{"formula": "NaNi2CoO4", "sg": "P2_1/m, #11", "xc": "r²SCAN+U+rVV10", "bulk modulus B0 [GPa]": 180}
{"formula": "NaPd3Ge2", "sg": "Imma", "xc": "DFT-r2SCAN", "formation energy per atom [eV/atom]": -0.50}
{"formula": "(001)-oriented HfGe surface", "sg": "Pnma, #62", "xc": "the study of adsorption in HSE06+D4 (starting from r²SCAN's structures)", "H adsorption energy (HSE06+D4) [eV]": -0.09, "N adsorption energy (HSE06+D4) [eV]": -0.73, "E_ads(H) − E_ads(N) (HSE06+D4) [eV]": 0.64}
{"formula": "full-Heusler HfMnRh2", "case": "H_i defect", "xc": "DFT-r2SCAN", "change in total cell magnetisation on addition of one hydrogen atom [Bohr magnetons]": -0.02, "net magnetic moment reduction caused by one added H atom [Bohr magnetons]": 0.02}
{"formula": "Zr6Al6Sn2C9", "sg": "R-3m, #166", "case": "treated as non-magnetic", "xc": "r²SCAN+rVV10", "cell volume per atom [Å³ per atom]": 13.6}
{"formula": "LiTlAgInSe4", "sg": "I-4, #82", "xc": "r²SCAN+rVV10", "magnetic moment per atom [μB/atom]": 0.00}
{"formula": "(210)-oriented Cs2RbYH6 surface", "sg": "Fm-3m, #225", "xc": "DFT-r2SCAN", "surface energy γ [J/m²]": 0.28}
{"formula": "HgCrMo6Si14N28", "sg": "P-6", "xc": "DFT-r2SCAN", "density ρ [g/cm³]": 3.87, "ΔE vs. competing phases [meV/atom]": 35, "cohesive energy Ec [eV/atom]": 5.78}
{"formula": "Ti3Pt2C2", "sg": "P6_3mc, #186", "xc": "DFT-r2SCAN", "shear modulus G [GPa]": 98, "elastic modulus [GPa]": 255}
{"formula": "Rb4CaBiI3", "sg": "P4/nmm, #129", "xc": "r²SCAN+rVV10", "bulk modulus B0 [GPa]": 13}
{"formula": "orthorhombic GeS", "xc": "r²SCAN+D4", "formation energy per atom [eV/atom]": -0.27, "experiment": "formation enthalpy = -69 kJ/mol (orthorhombic)"}
{"formula": "HgZnSeS", "sg": "R3m, #160", "xc": "DFT-HSE06", "theoretical bandgap [eV]": 1.23}
{"formula": "(10-1)-oriented GdIn7Se20 surface", "sg": "P1, #1", "xc": "r²SCAN+rVV10", "surface energy γ [J/m²]": 0.20}
{"formula": "Ho14Si4As13", "sg": "P-3m1, #164", "case": "compare: mixture", "xc": "DFT (LDA)", "remark": "4f levels left out", "DFT-LDA bandgap Eg [eV]": 0.00}
{"formula": "Ti2Mo2C3As2", "sg": "P-3m1, #164", "xc": "DFT-r2SCAN", "density ρ [g/cm³]": 7.03, "cohesive energy Ec [eV/atom]": 5.94, "DOS at the Fermi level [per eV per atom]": 0.473}
{"formula": "Mo3Te2O15", "sg": "Cc, #9", "xc": "DFT-r2SCAN", "theoretical bandgap [eV]": 1.94}
{"formula": "Ni4AlGeSi2", "sg": "P1, #1", "xc": "DFT-r2SCAN", "magnetic moment per atom [μB/atom]": 0.00}
{"formula": "Y3HO3ClF", "sg": "P-3m1, #164", "xc": "r²SCAN+rVV10", "shear modulus G [GPa]": 34, "elastic modulus [GPa]": 84}
{"formula": "Al4Sb3As", "sg": "P-43m, #215", "xc": "G0W0@r²SCAN", "theoretical smallest vertical QP gap minus fundamental QP gap (G₀W₀ without e–h interaction) [eV]": 0.13}
{"formula": "(0001)-oriented CsNb3O6 surface", "sg": "R-3, #148", "xc": "r²SCAN+rVV10", "surface energy γ [J/m²]": 0.42}
{"formula": "(110)-oriented YGa8Al7As16 surface", "sg": "I-42m, #121", "xc": "DFT-r2SCAN", "surface energy γ [J/m²]": 0.73}
{"formula": "IrSnSb", "sg": "F-43m, #216", "case": "H_i defect", "xc": "DFT-r2SCAN", "binding energy of an extra hydrogen atom to the host lattice [eV]": -0.87, "ΔV_rel(H_i) [Å³]": 5.7, "change in total cell magnetisation on addition of one hydrogen atom [Bohr magnetons]": 0.00}
{"formula": "Cs4NiPtAs4", "sg": "Pnnm, #58", "xc": "DFT-r2SCAN", "bulk modulus B0 [GPa]": 20}
{"formula": "La6Ce3N10", "sg": "C2/m, #12", "xc": "r²SCAN, harmonic", "min. optical phonon freq. at Γ (DFT-r2SCAN, neg. if imag.) [cm-1]": 32, "max. phonon frequency at q = 0 (r2SCAN, without NAC) [cm-1]": 546, "ω_min at cell-doubling q-points (r2SCAN, negative if imaginary) [cm-1]": 28, "frequency of the leading phonon instability in r²SCAN (negative, 0 if no mode is unstable) [cm-1]": 0, "max. phonon freq. (r2SCAN) [cm-1]": 546, "mean phonon wavenumber at the r²SCAN level [cm-1]": 222}
{"formula": "(0001)-oriented Sc2Zr3Hg4B8 surface", "sg": "R-3m, #166", "xc": "DFT-r2SCAN", "WF [eV]": 4.40}
{"formula": "Ni7Ga2O10", "sg": "P2_1/m, #11", "case": "ion: Cu, by: interstitial, directions: 1", "xc": "a learned potential (on structures that it relaxed and DFT didn't)", "lowest barrier to long-range interstitial Cu migration from a machine-learned interatomic potential [eV]": 2.47}
{"formula": "CuAlGe2P4", "sg": "Pc, #7", "xc": "HISS", "HISS-predicted energy gap [eV]": 1.66, "theoretical excess of the smallest direct bandgap over the fundamental bandgap at the HISS level [eV]": 0.29}
{"formula": "CsSbO2", "sg": "C2/c", "xc": "r²SCAN+rVV10", "cell volume per atom [Å³ per atom]": 23.1}
{"formula": "Fe3Zn2B", "sg": "P4_132, #213", "xc": "DFT-r2SCAN", "remark": "the magnetic order is undecided", "magnetic moment per atom [μB/atom]": 1.16}
{"formula": "Nb2Se", "sg": "C2/m, #12", "xc": "DFT-r2SCAN", "formation energy per atom [eV/atom]": -0.61}
{"formula": "Sr2La4Ni7Ru5", "sg": "C2/m, #12", "xc": "DFT-r2SCAN", "magnetic moment per atom [μB/atom]": 0.00}
{"formula": "Lu2PtGa", "sg": "Fm-3m, #225", "xc": "DFT-r2SCAN", "magnetic moment per atom [μB/atom]": 0.00}